DFT results

- MgGeN₂ (magnesium germanium nitride) in P3m1, #156: DFT-r2SCAN heat of formation -0.50 eV atom⁻¹
- tungsten molybdenum oxide WMo₃O₁₂ in Pm, #6: DFT-PBEsol (remark: doubtful: it includes the strain energy of another functional's geometry) heat of formation -1.97 eV atom⁻¹
- B1 Ga2 P4 Sc1 in Pm, #6: DFT (LDA) (remark: doubtful: it includes the strain energy of another functional's geometry) heat of formation -0.29 eV atom⁻¹
- Pt-Fe-Ni compound Pt₃Fe₂Ni in Pmm2, #25: MACE-MPA-0 (machine-learned potential) heat of formation -0.18 eV atom⁻¹
- FePdGeSi in P21: DFT-PBE heat of formation -0.27 eV atom⁻¹
- In2 S2 Se1 in Cc, #9: RPBE (remark: doubtful: it includes the strain energy of another functional's geometry) heat of formation -0.46 eV atom⁻¹
- K2PbSnF6 in P4/mmm: PET-MAD-S 1.6 (machine-learned potential) heat of formation -2.57 eV atom⁻¹
- cinnabar-phase mercury selenide: MS2 (remark: doubtful: it includes the strain energy of another functional's geometry) heat of formation -0.07 eV atom⁻¹ [experimental value: HgSe (sphalerite, F-43m): formation enthalpy = -58.6 kJ/mol]
- NaMgVO4 in Cmcm: DFT-PBEsol heat of formation -2.44 eV atom⁻¹
- magnesium copper fluoride MgCuF₃ in P2/m, #10: PET-MAD-S 1.6 (machine-learned potential) heat of formation -2.71 eV atom⁻¹
- As2 B3 In1 N2 in Pmm2, #25: rev-vdW-DF2 heat of formation 0.36 eV atom⁻¹
- TiSiC2 in P3m1: DFT-r2SCAN (remark: doubtful: it includes the strain energy of another functional's geometry) heat of formation -0.28 eV atom⁻¹